Computed values

* amorphous InGaZnO$_{4}$ with 6.9×10¹⁴ OH/cm², reaction O-H* + In(acac)3 → O-In(acac)2* + Hacac (first ligand exchange), in-plane supercell area 1.16 nm²: ωB97M-V//r²SCAN+rVV10 (remark: not checked against measurements; one patch of a glass that a learned potential made) adsorption energy before reaction (negative if bound) -2.00 eV, reaction energy (from the separated reactants to the separated products) -1.13 eV, reaction energy (from the separated reactants to the adsorbed products, before desorption) -1.45 eV, desorption energy of the gaseous product 0.33 eV
* Si$_{0.5}$Ge$_{0.5}$(100) (2×1) reconstruction with one H on each atom of the dimers, etch step (*Si)2GeF2 + HF(g) → (*Si)GeF3 + *SiH (HF breaking the Ge-Si back bond; once the site has reacted with 1 HF), starting geometry around one Ge atom: Ge-F bonds of 1.74 and 1.76 Å, Ge-Si bonds of 2.39 and 2.39 Å, in a cell of 1.22 nm²: r²SCAN+rVV10 (remark: not checked against measurements; one random arrangement of the alloy) adsorption energy before reaction (negative if bound) -0.47 eV, reaction energy (from the separated reactants to the product) -0.34 eV
* clean Si(001)-(2×1) with one Sb substituted at the closest like top-layer site that is not bonded to the reaction site, reaction SiH4(g) → SiH3* + H* (dissociative adsorption) at the two atoms of one dimer (bare Si and bare Si), in-plane supercell area 2.36 nm²: rev-vdW-DF2//r²SCAN+rVV10 (remark: not checked against measurements) adsorption energy before reaction (negative if bound) -0.32 eV, reaction energy (from the separated reactants to the product) -2.09 eV
* fluorinated wurtzite ZnO(10-10), with 11.9 F per nm², ligand transfer F* + Si(CH3)3(NMe2) → NMe2* + SiF(CH3)3, which hands NMe2 to a top Zn atom (originally bonded to 4 F and 1 O), 1.34 nm² cell: rev-vdW-DF2//r²SCAN+rVV10 (remark: not checked against measurements; the surface is metastable, as it has a lower form) adsorption energy before reaction (negative if bound) -1.45 eV, reaction energy (from the separated reactants to the separated products) -1.05 eV, reaction energy (from the separated reactants to the separated products, in the surface's lowest form found) -1.04 eV